Calculated properties

Ir in Fm-3m, cubic, in compression along [110], other stresses relaxed; r²SCAN; volume change (at 0.8% compressive strain) -0.4 %; volume change (at 2% compressive strain) -1.1 %; volume change (at 4% compressive strain) -2.2 %; volume change (at 6% compressive strain) -3.3 %; volume change (at 8% compressive strain) -4.3 %; volume change (at 10% compressive strain) -5.2 %
glassy HfSiO4, reaction Si-O + H2O → Si-OH + H-O of one molecule with one Si-O bond, at one 1.62 Å bond picked as typical, with the attacked Si bonded to 4 O, and the leaving O to 2 Si at an angle of 140° to the bond; rev-vdW-DF2 on r2SCAN+rVV10 geometries (remark: barely checked against measurements; a learned potential made the glass; other bonds change too; probably about 0.2 eV too low, to judge by coupled cluster on molecules; the search is unsure in glasses with a metal; the highest of 2 saddles; includes the molecule's move from another atom, where it may react more easily); activation barrier (from the molecule's lowest state beside the bond) 2.61 eV
amorphous In-Ga-Zn-O (In:Ga:Zn = 1:1:2), In atom (bonded to 5 O and 1 H; to 6 O without the defect; 1.88 Å from the defect) at an O vacancy holding one H (charge -1; as H on metal; the missing O was bonded to 3 In and 1 Zn; nearest metals Zn at 1.9 Å, In at 2.2 Å, In at 2.6 Å, In at 3.1 Å and Zn at 3.7 Å); HSE06 on r2SCAN geometries (remark: such values missed their lab check, which had only other elements; a learned potential made the glass; metals trap two of the electrons, and in HSE06 such forms are almost never as stable as charge +1; includes a lasting rearrangement of the glass); quadrupole coupling C_Q of ¹¹⁵In 206 MHz
a single Cu adatom at an A step (with a square microfacet), with Ag in every second site of its edge, of Cu(111); transition-state theory on r2SCAN+rVV10 (remark: this method missed its lab check on barriers; the added element's arrangement is assumed); rate per path of descending the step by a hop (25 °C) 0.052 s⁻¹; rate per path of descending the step by a hop (100 °C) 30 s⁻¹; rate per path of descending the step by a hop (250 °C) 42000 s⁻¹; rate per path of descending the step by a hop (400 °C) 2.3e+06 s⁻¹
ordered Hf0.5Zr0.5O2 in Pc, monoclinic, Ti_Hf, polar orthorhombic phase, Hf and Zr in alternate (001) planes, charge -2, spin 1, about C1 symmetry, nucleus: O with 1 Zr at 2.03 Å, 1 Hf at 2.06 Å and 1 Ti at 2.15 Å, 2.15 Å from the atom with the most spin; HSE; net p spin on the atom (in its PAW sphere) -0.004 electrons
aqueous conversion of [BiCl(H2O)7]²⁺ (dodecahedral, singlet) to [BiCl(H2O)6]²⁺ (pentagonal bipyramidal, singlet), balanced by liquid water; r2SCAN-D4/SMD//B3LYP-D4 with no outer waters (remark: not checked against measurements); standard Gibbs energy change at 25 °C 14.0 kJ/mol
gas-phase reaction ZrBr3 → ZrBr2 + Br; r2SCAN-D4//PBE0-D3(BJ) (remark: not checked against measurements; a ground state's spin is unsure); bond dissociation enthalpy at 298 K 445.7 kJ/mol
monoclinic (P21/c) HfO2 with Sc on 6.25% of the cation sites and compensating vacancies on 1.56% of the O sites, clamped to the polar phase's (001) plane at 0% biaxial strain, in its own lowest orientation, one quasi-random Hf30Sc2O63 cell; r²SCAN (remark: not checked against measurements); mean static permittivity (at fixed strain) 17.5; static permittivity normal to the film (at fixed strain, with its long axis along the film's normal and its twofold axis in the film's plane) 15.0; mean optical permittivity 4.54; lowest principal static permittivity (at fixed strain) 14.6; middle principal static permittivity (at fixed strain) 18.8; highest principal static permittivity (at fixed strain) 19.0
two H trapped at one O vacancy in amorphous In–Ga–O with an In:Ga cation ratio of 2:1, mean over sites; HISS (remark: a learned potential made the glass; not checked against measurements); transition level below conduction band (+2/0) -0.51 eV; transition level below conduction band (+2/0, after any downhill hop at each charge) -0.48 eV
near-interface carbon interstitial in SiO2/4H-SiC(11-20), 4.7 Å into the amorphous SiO2 from interface 1, bonded to 2 O + 1 Si at charge +2, bonded to 1 O + 2 Si at charge -2; HSE (remark: one site in one model; includes a wider rearrangement of the stack; not converged with the cell's size; this method missed its lab check); transition level above valence band of amorphous SiO2 (0/-1) 4.89 eV; transition level below conduction band of amorphous SiO2 (0/-1) 2.58 eV
the aqueous cleavage of the Si-O bond of Si(OSiH3)F2-OSiH3 (a cluster model of SiO2) by HF, 2 further explicit waters, etchant at 1 mol/L, associative path; LC-ωPBE-D3(BJ)/SMD//B3LYP-D4 (remark: this method missed its lab check; in ωB97M-V/SMD it lies below a neighboring minimum, so is no barrier from that side); Gibbs energy of the second transition state relative to the separated reactants (H transfer, 25 °C) 36.6 kJ/mol; Gibbs energy of the third transition state relative to the separated reactants (Si-O breaks, 25 °C) 46.4 kJ/mol
bare Ru(0001), reaction C6H18NSi2* + H2O → SiMe3(NHSiMe3) + OH* at a full inhibitor layer of hexamethyldisilazane (bound by SiMe3(NHSiMe3) → Si2C6H18N* + ½ H2; 1.9 per nm²), 1.57 nm² cell, gas at 10 Pa; transition-state theory on optB88-vdW//r2SCAN+rVV10 (remark: r2SCAN+rVV10 missed its lab check on layers' densities and losses; the loss may only thin the layer); log10 of the net rate per site in s⁻¹, ignoring competing reactions (150 °C) -2.1; log10 of the net rate per site in s⁻¹, ignoring competing reactions (250 °C) -1.5; log10 of the net rate per site in s⁻¹, ignoring competing reactions (350 °C) -1.0; log10 of the net rate per site in s⁻¹, ignoring competing reactions (450 °C) -0.7
rutile TiO2 supercell (8 formula units) with 1 B and 1 Ta substituting for Ti atoms, lowest arrangement found, stress-free, space group P1, the ideal rutile cell's axes a ≤ b, single domain at 0 K and fixed strain; r2SCAN+rVV10 with PBEsol's Born charges and ε∞ (remark: this method missed its lab check; the cell is polar, so this may be a frozen ferroelectric's response; undoped rutile TiO2 comes out much too soft); mean static permittivity 95.3; static permittivity along a 99.9; static permittivity along b 118; static permittivity along c 67.8
gas-phase reaction Ir(acac)(cod) → Ir(acac) + cod, acac: acetylacetonato, cod: 1,5-cyclooctadiene; a collision-limit estimate on CCSD(T)//PBE0-D3(BJ) (remark: not checked against measurements); log10 of an upper bound on the high-pressure rate constant in s⁻¹ (200 °C) -33.8; log10 of an upper bound on the high-pressure rate constant in s⁻¹ (300 °C) -24.3; log10 of an upper bound on the high-pressure rate constant in s⁻¹ (400 °C) -17.6
clean Mo(110) surface, surface Mo atom (bonded to 10 Mo, and to Cl of the adsorbate; level with the adsorbate-free surface's top heavy atom; one of 6 alike) beside intact adsorbed TiCl4, coverage 0.89 per nm²; RPBE ΔSCF on r2SCAN+rVV10 geometries (remark: its lab check passed, but had no case like this; partly dissociated, with a bond stretched by over 18%; at best metastable, as a reacted form is lower); core-level Mo 3d5/2 binding energy (from the Fermi level, calibrated to one measured line) 227.71 eV; core-level Mo 3d5/2 binding-energy shift (relative to the substrate's own line) -0.18 eV
rutile GeO2, As_Ge–F_O, in its lowest form at each charge; HSE (remark: the pair may not be bound; not checked against measurements); relaxation volume (charge +2, Fermi level at the valence band top) 2.8 Å³; relaxation volume (charge +2, Fermi level at the conduction band bottom) 19.7 Å³; slope of the formation energy with tensile biaxial strain in the (001) plane (charge +2, Fermi level at the valence band top) -90 meV/%; slope of the formation energy with tensile strain under uniaxial stress along [100] (charge +2, Fermi level at the valence band top) -25 meV/%
an isolated pair of neutral Xe and Pb atoms, lowest electronic state found, head-on collision, by centre-of-mass energy; scalar-relativistic Hartree-Fock (remark: not checked against measurements; lacks spin-orbit coupling, which matters here); distance of closest approach (at 1 eV) 2.765 Å; distance of closest approach (at 3 eV) 2.424 Å; distance of closest approach (at 10 eV) 2.044 Å; distance of closest approach (at 30 eV) 1.701 Å; distance of closest approach (at 100 eV) 1.348 Å
(010)-oriented 180° domain boundary in polar orthorhombic Zr0.821Ti0.179O2, space group Pca2_1, with the tetragonal pattern reversed and the polar layers in register, which is locally Pbca, one random arrangement of 168 sites; HSE06 on r2SCAN+rVV10 geometries (remark: not checked against measurements); wall energy 44 mJ/m²; mean barrier for the wall to move one step, held flat (with oxygen crossing the cation plane) 255 mJ/m²
AlH(CH3)2Cl* + RuCl3* → Ru(CH3)Cl3* + AlH(CH3)Cl* step on the (100) surface of RuAl with Al termination; rev-vdW-DF2 (remark: this method missed its lab check; a bond is so stretched that an adsorbate may be little more than its pieces; the barrier may be too low, as DFT didn't follow the whole path; a lower minimum lies just before the saddle); activation barrier from the separately adsorbed reactants 0.41 eV
an isolated pair of neutral Al and Br atoms, lowest electronic state found, classical scattering by the repulsive part of the potential, by centre-of-mass energy; scalar-relativistic MP2 (remark: not checked against measurements); momentum-transfer cross section (at 100 eV) 3.50 Å²; momentum-transfer cross section (at 300 eV) 1.96 Å²; momentum-transfer cross section (at 1000 eV) 0.977 Å²; momentum-transfer cross section (at 3000 eV) 0.446 Å²
gaseous Rh(NO), name: nitrosylrhodium; ωB97M-V without VV10//ωB97X-D3(BJ) (remark: not checked against measurements); mean static electronic polarizability 7.01 Å³
Sn(NMe2)4 adsorbed on bare Ge(100), with buckled dimers (p(2×2)), coverage 0.78 per nm², reacted: split into SnC6H18N3 (on Ge) and C2H6N (on Ge), 1 Sn-N bond opened; RPBE-D3//r2SCAN+rVV10 (remark: the same calculation in r2SCAN+rVV10 missed its lab check; other products may be lower); reactive adsorption energy from the gas (negative if exothermic) -3.47 eV
B/P co-doped amorphous silica (3 B and 2 P per 14 Si, Si28B6P4O75 supercell), one HCl molecule, at one cell's lowest site, centred 2.67 Å from the nearest atom of the undisturbed glass, closest contact H to O 1.48 Å, at rest; r2SCAN+rVV10 (remark: the glass is a bond-switching model; for the intact gas, which may also react with the glass); harmonic wavenumber of the guest with the glass held still (highest mode) 1740 cm-1; harmonic wavenumber of the guest with the glass held still (2nd highest mode) 880 cm-1; harmonic wavenumber of the guest with the glass held still (3rd highest mode) 730 cm-1; harmonic wavenumber of the guest with the glass held still (4th highest mode) 200 cm-1; harmonic wavenumber of the guest with the glass held still (5th highest mode) 90 cm-1; harmonic wavenumber of the guest with the glass held still (6th highest mode) 70 cm-1
elementary step Ti(N(CH3)2)(NH2)* → Ti(NH2)* + N(CH3)2* over N–Ti-terminated TiN(100); harmonic transition-state theory on optB88-vdW//rev-vdW-DF2 (remark: the same calculation in rev-vdW-DF2 missed its lab check on barriers); log10 of the forward rate constant in s⁻¹ (200 °C) -8.2; log10 of the forward rate constant in s⁻¹ (300 °C) -4.6; log10 of the forward rate constant in s⁻¹ (400 °C) -2.0; log10 of the backward rate constant in s⁻¹ (300 °C, per site at unit coverages) 9.4